Formula & Space group & System & Theory & Remark & Defect formation enthalpy with the Fermi energy at midgap [eV] & Lowest-formation-energy charge state at midgap [e] \\
\hline
HfZrO4 & P-1 & As on O's site, an ordered alloy, on the 2i site with 1 Hf + 2 Zr + 1 O neighbours at a mean 2.20 Å, with the pure elements as reservoirs & rev-vdW-DF2 with HSE06 band edges & not checked against measurements & 7.92 & 1 \\